Calculated properties

Calculations on an O2 molecule at an interstitial site in amorphous InGaZnO with an In:Ga:Zn ratio of 4:2:3 (charge -1, as a superoxide ion, with O bonded to Zn at 2.16 Å, In at 2.39 Å, and O bonded to In at 2.40 Å) with r2SCAN (remark: a learned potential made the glass) yield a bond distance R_O–O of 1.333 Å, a highest harmonic vibrational frequency of the defect atoms (host fixed) of 1144 cm⁻¹ and an average Bader charge of those O atoms of -0.41 e.

With HSE06, we obtain for a defect pair of an Al-for-Si substitution and an Al-for-Si substitution in alpha-quartz silicon(IV) oxide (charge -1, spin 1/2, about C1 symmetry, nucleus: Al with 4 O at 1.70 to 1.81 Å, part of the defect, 1.81 Å from the atom with the most spin) (remark: the isotropic part lacks core polarization) a smallest-magnitude principal component of A(²⁷Al) of -23.9 MHz, an aluminum-27 A-tensor principal value ranked second by magnitude of -27.6 MHz and a largest-magnitude principal value of the ²⁷Al hyperfine tensor of -27.8 MHz.

With ωB97M-V//r²SCAN+rVV10, we obtain for the etch step (*N)Si(OH)3 + HF(g) → *NH + SiF(OH)3(g) (HF breaking the last Si-N back bond; once the site has reacted with 2 H2O) on β-Si3N4 (0001) slab with 6.0 surface NH2 and 6.0 surface NH per square nanometer (1.50 nm² cell) (remark: r2SCAN+rVV10 missed its lab check on barriers; a higher saddle may lie on the way; a lower path may exist) an intrinsic activation energy (relative to the adsorbed reactant) of 1.22 eV, an energy of the TS referenced to the separated reactants of 0.46 eV and an activation energy of the reverse reaction, measured from the adsorbed products of 2.13 eV.

With transition-state theory on rev-vdW-DF2//r²SCAN+rVV10, we obtain for the reaction Mo(NtBu)2(NMe2)2 → Mo(NtBu)2(NMe2)* + NMe2* (Mo(NtBu)2(NMe2)2 = bis(tert-butylimido)bis(dimethylamido)molybdenum) at a full inhibitor layer of butylphosphonic acid (bound by BuPO3H2 → PC4H10O3* + ½ H2; 5.9 per nm²) on bare molybdenum(110) (1.54 nm² cell, gas at 10 Pa) (remark: not checked against measurements; a structure isn't fully relaxed; a surface atom is drawn up, over an unknown barrier; an inhibitor lifts off the surface, over an unknown barrier; from a constrained structure, not a true saddle; includes a rearrangement of the surface; its electronic state is in doubt; the final products' energy is unknown; the inhibitors move aside, over an unknown barrier; with estimated vibrations) a lg(r_net / s⁻¹) per site, competing pathways excluded, T = 150 °C of -55.7, a lg(r_net / s⁻¹) per site, competing pathways excluded, T = 250 °C of -46.5 and a lg(r_net / s⁻¹) per site, competing pathways excluded, T = 350 °C of -40.2.

Calculations on [W(OH)5(H2O)]⁻(aq) (distorted octahedral, triplet) with ωB97M-V/SMD//B3LYP-D4 with no outer waters yield a W charge in Knizia's intrinsic atomic orbital scheme of 1.71 e, a mean IAO partial charge on the OH ligands of -0.57 e, a q_IAO(H2O ligand) of 0.14 e, a most positive H atomic charge (IAO) of 0.431 e and an electron spin population at the tungsten centre of 1.84.

Calculations on cyclo[CCH2CH2CHCHCH2CH2CH] adsorbed on Ir(211) with rev-vdW-DF2 yield a d_min(C–Ir), adsorbate C to surface Ir of 2.00 Å, a d_min(H–Ir), adsorbate H to surface Ir of 1.82 Å, a longest carbon-carbon bond length in the adsorbate of 1.55 Å and an adsorbate C–H bond length of 1.21 Å.

With LDA on r²SCAN+rVV10 geometries, we obtain for tetragonal-phase (P4mm) BaTiO3(001) with RuO2-terminated SrRuO3(001) top and bottom contacts shorted together (17 cation planes thick, ending in BaO, cubic perovskite SrRuO3 strained to fit the film, abrupt single-domain model, with Ca in place of all the outermost cations at its top interface, at the bottom electrode) (remark: the same calculation in r2SCAN+rVV10 missed its lab check; sensitive to spin; a band edge may be pinned at the Fermi level; a band edge is near the Fermi level in r2SCAN+rVV10, so carriers may spill into the film; includes any change in the interface's bonding) an n-type Schottky barrier for P away from the electrode relative to P toward it of 0.73 eV.

With RPBE ΔSCF on r²SCAN+rVV10 geometries, we obtain for a Cl atom (bonded to Ti of the surface) of reacted SiMe3Cl (split into C3H9Si (on N and Ti) and Cl (on Ti)) on bare TiN(100) (coverage 0.86 per nm²) (remark: its lab check passed, but had no case like this; other products may be lower) a Cl 2p3/2 core-electron binding energy (CEBE) from E_F on a scale anchored to one measured line of 198.19 eV.

Calculations on the initial uptake of MoCl5 after the inhibitor aniline (100 Pa; a layer with a one-molecule gap in each cell wherever it stays) on bare C54-TiSi2(001) versus amorphous SiO2 with 4.1 OH per nm² (precursor at 10 Pa) with transition-state theory on r²SCAN+rVV10 (no better than guessing on published processes) (remark: this method missed its lab check on sticking probabilities; first steps on ideal surfaces, not a film's selectivity; one patch of a glass that a learned potential made; the slab has a lower form; this approach missed its lab check on selectivity; uptake on SiO2 may be too low; uptake on TiSi2(001) is rough) yield a log₁₀ of the uptake selectivity ratio, TiSi2(001) over SiO2, at 250 °C of 1.0 and a log₁₀ of the uptake selectivity ratio, TiSi2(001) over SiO2, at 400 °C of 1.7.

With transition-state theory on r²SCAN+rVV10, we obtain for the reaction HfCp2Me2 → Hf(C5H5)2Me* + Me* (HfCp2Me2 = bis(cyclopentadienyl)dimethylhafnium) at a full inhibitor layer of acetic acid (bound by AcOH → C2H3O2* + ½ H2; 7.4 per nm²), less one molecule per cell, on bare tungsten(110) (1.48 nm² cell, gas at 10 Pa) (remark: not checked against measurements; from a constrained structure, not a true saddle; the inhibitors move aside, over an unknown barrier; with estimated vibrations) a log10 of the prefactor of the reaction from the adsorbed state in s⁻¹ at 250 °C of 10.0 and a lg(k/s⁻¹) for the reaction starting from the adsorbed state, 250 °C of -38.9.

With r2SCAN, we obtain for a defect pair of a C-for-N substitution and a C-for-N substitution in sinoite (disilicon dinitride oxide) (charge +2, C1 symmetry, atom: the other of the defect's two C, with 1 C and 2 Si as neighbours) (remark: the structure may be metastable in r2SCAN) an on-site force constant along the stiffest axis (all other atoms fixed) of 48.4 eV/Å², an on-site force constant along the intermediate principal axis (all other atoms fixed) of 28.9 eV/Å² and an on-site force constant along the softest direction (all other atoms fixed) of 11.8 eV/Å².

Calculations on Mn migration by the vacancy mechanism in C54 TiSi2 [Fddd] (path: the lowest for long-range travel along one line, on Ti's site, paired with a vacancy of Ti) with RPBE (remark: a rival form or path lies close; not checked against measurements) yield a minimum eigenvalue of ΔP_ij = P_ij(saddle) − ⟨P_ij(ground state)⟩, averaged over orientations, P being the elastic dipole tensor (positive for expansion) of -0.8 eV, an intermediate principal value of the saddle-point elastic dipole tensor relative to the orientation-averaged ground state (positive = expansive) of 9.8 eV and a largest principal value of the saddle-point elastic dipole tensor relative to the orientationally averaged ground-state dipole tensor (positive for lattice expansion) of 16.4 eV.

With PBE0-D3(BJ), we obtain for gaseous PH2(SiH3) a magnitude of the dipole moment of 0.64 D, a HOMO energy level of -7.65 eV, a calculated energy difference between the LUMO and the HOMO of 7.31 eV, a zero-point energy (ZPE) of 110.1 kJ/mol, an absolute entropy at 298 K (standard state) of 280 J/(mol K) and a harmonic IR peak position of the most intense band of 896 cm⁻¹.

With scalar-relativistic Hartree-Fock, we obtain for an isolated pair of neutral B and Cs atoms (lowest electronic state found, relative to the separate atoms) (remark: not checked against measurements) a potential energy of interaction with the atoms 1.2 Å apart of 33.12 eV, a potential energy of interaction with the atoms 1.3 Å apart of 22.62 eV, a potential energy of interaction with the atoms 1.4 Å apart of 15.62 eV, a potential energy of interaction with the atoms 1.5 Å apart of 10.97 eV, a potential energy of interaction with the atoms 1.6 Å apart of 7.830 eV and a potential energy of interaction with the atoms 1.8 Å apart of 4.099 eV.

Calculations on the gas-phase oxygen transfer MoOCl3 + CO → MoCl3 + CO2 with ωB97X-D3(BJ) yield an activation entropy at 298 K and 1 bar (from separated reactants, quartet path) of -147.3 J/(mol K) and a zero-point contribution to the activation enthalpy (from separated reactants, quartet path) of 2.3 kJ/mol.

Calculations on La,Ge-codoped polar orthorhombic (Pca2_1) ZrO2 with La on 6.25% and Ge on 3.12% of the cation sites and compensating vacancies on 1.56% of the O sites (stress-free, one quasi-random Zr29La2GeO63 cell, lowest unconstrained path found for polarization reversal in 32 formula units) with LDA (remark: not checked against measurements; its saddle is one of uniform reversal) yield a ferroelectric switching barrier of 17.8 meV per formula unit.

Calculations on an In atom (neighbours O at 2.05, 2.16, 2.20, 2.21, 2.28 and 2.30 Å; nearest metal Zn at 2.73 Å; 4.7 Å from the defect) at an O vacancy (charge +1; the missing O was bonded to 1 In, 1 Ga and 2 Zn; nearest metals Ga at 1.7 Å, In at 2.4 Å, Zn at 2.4 Å, Zn at 2.9 Å and Zn at 3.4 Å) in a-InGaZnO4 obtained at a quenching rate of 270 K ps⁻¹ with LAK on r²SCAN geometries (remark: a learned potential made the glass; the structure isn't a minimum in HSE06; this form is never the stable one in HSE06) yield a l = 0 component of the spin population in the atom's PAW augmentation sphere of 0.001 electrons, a p-orbital spin population in the atom's PAW sphere of 0.001 electrons and a d-projected spin population within the atomic PAW sphere of 0.001 electrons.

With DD-PBE0, we obtain for oxygen interstitial defect in amorphous In-Ga-Zn oxide of metal composition In:Ga:Zn = 2:1:3 (at a site where it rests at charge 0 as a peroxide ion, with O bonded to In at 2.09 Å, In at 2.19 Å, and O bonded to In at 2.20 Å, Zn at 2.24 Å) (remark: a learned potential made the glass; not checked against measurements, and a related check on crystals missed; one site in one model) a (0/2−) CTL below the CBM of 1.27 eV and a (0/2−) CTL above the VBM of 1.79 eV.

Calculations on loss of a C atom from CHC* to the Cu(111) surface, leaving CH* + C* with RPBE//rev-vdW-DF2 (remark: not checked against measurements) yield a ΔE_rxn (species adsorbed separately) of 2.47 eV.

With PBEsol at r²SCAN's lattice, we obtain for B at an interstitial site in monoclinic hafnium(IV) oxide [P21/c] (charge +3, C1 symmetry) (remark: the structure may be metastable in r2SCAN) an average distance between the defect B atom and 2 neighboring O atoms of 1.451 Å.

With harmonic transition-state theory on optB88-vdW//rev-vdW-DF2, we obtain for decomposition of adsorbed CCHCCHC to adsorbed CCHC and adsorbed CHC on the Ni(111) surface (remark: the same calculation in rev-vdW-DF2 missed its lab check on barriers) a lg(k_fwd/s⁻¹) at 200 °C of -1.6, a lg(k_fwd/s⁻¹) at 300 °C of 1.0, a lg(k_fwd/s⁻¹) at 400 °C of 2.9 and a common logarithm of the rate constant of the back reaction in s⁻¹ per site, at 300 °C and unit coverages of 4.7.

With B2GP-PLYP-D3(BJ)//ωB97X-D3(BJ), we obtain for the gas-phase electron-impact dissociative ionization e + HfH2F → HfHF⁺ + H + 2e (remark: not checked against measurements; a structure keeps a stray imaginary mode) a thermodynamic threshold (T = 0 K) of 10.29 eV.

Calculations on Ge at an interstitial site in bixbyite yttrium sesquioxide (in the lowest form on its migration path) with HSE06 (remark: not checked against measurements) yield a defect relaxation volume in charge state +4 at E_F = E_VBM of 23.3 Å³ and an Ω_rel for q = +4 with E_F at the conduction-band minimum of 41.9 Å³.

Calculations on gaseous SiEt2Cl (name: chlorodiethylsilicon) with ωB97M-V//ωB97X-D3(BJ) yield an adiabatic electron affinity of 1.69 eV.

With ωB97M-V//ωB97X-D3(BJ), we obtain for dissociative electron attachment to gas-phase TiCl2(OH) forming OH⁻ and TiCl2 (remark: not checked against measurements) a thermodynamic threshold (T = 0 K) of 3.16 eV.

With LDA, we obtain for wz-GaN with a cation-site Lu concentration of 33.3% (stress-free, one quasi-random Ga32Lu16N48 cell) (remark: not checked against measurements) a piezoelectrically stiffened longitudinal sound velocity along the c axis of 5.66 km s⁻¹.

Calculations on Al3/Ta(110) (lowest flat-lying form) with r²SCAN+rVV10 yield a r_min(Al-Al) within the cluster of 2.61 Å, a shortest distance to a surface Ta atom of 2.67 Å, a net atomic charge summed over the cluster, Bader method of 0.03 e, a net spin magnetisation of the cluster by Hirshfeld partitioning of 0.0 μB and a cluster/support interaction energy with the isolated cluster kept at its adsorbed geometry (positive for attraction) of 8.59 eV.

With ωB97M-V//ωB97X-D3(BJ), we obtain for gaseous SiH(NHtBu) (name: (tert-butylamido)hydridosilicon) (remark: more diffuse functions might bind the anion more; the ion is at best metastable) a weight of Si-centered 3p orbitals in the relaxed anion's excess-electron orbital of 83 %, a weight of N-centered 2p orbitals in the relaxed anion's excess-electron orbital of 9 %, a residual weight of the relaxed anion's extra-electron orbital after projecting out the occupied free-atom shells of 6 % and a r_rms of the extra electron's orbital in the relaxed anion of 2.4 Å.

With r²SCAN+SOC, we obtain for Mo3NiB3 [Cmcm] (r2SCAN structure, axes a < b < c) a ballistic conductance per unit area across the (111) plane of 0.494 ×10¹⁵ S/m².

Calculations on chlorine substituting for oxygen in amorphous indium zinc oxide with In:Zn = 1:2 (at an O site originally bonded to Zn at 1.95 Å, Zn at 2.03 Å, In at 2.12 Å, In at 2.51 Å, Fermi level at the conduction band minimum, against ½Cl2 and ½O2) with HISS (remark: a learned potential made the glass; not checked against measurements; one site in one model; includes a lasting rearrangement of the glass) yield a defect formation energy E^f[X^q] for q = -1 of 2.45 eV.

With r²SCAN+rVV10, we obtain for Si-alloyed polar Pca2₁ Hf0.5Zr0.5O2 with Si on 6.25% of cation sites (clamped to the polar phase's (001) plane at -2% biaxial strain, in its own lowest orientation, one quasi-random Hf15Zr15Si2O64 cell) (remark: not checked against measurements) a shortest pseudocubic lattice parameter of 4.922 Å, a middle pseudocubic lattice parameter of 5.096 Å and a longest edge of the pseudocubic cell of 5.188 Å.

With r2SCAN, we obtain for an In atom (neighbours O at 2.10, 2.11, 2.13, 2.15 and 2.22 Å; nearest metal In at 3.18 Å; 2.35 Å from the defect) at an O vacancy (charge +1; the missing O was bonded to 4 In; nearest metals In at 2.2 Å, In at 2.2 Å, In at 2.3 Å, In at 2.3 Å and In at 3.4 Å) in amorphous mixed oxide of indium, gallium and zinc in the atomic proportions 10:1:1 (remark: a learned potential made the glass; it may ionize in a larger cell; this form is never the stable one in HSE06) a l = 0 component of the spin population in the atom's PAW augmentation sphere of 0.008 electrons, a p-orbital spin population in the atom's PAW sphere of 0.005 electrons and a d-projected spin population within the atomic PAW sphere of 0.004 electrons.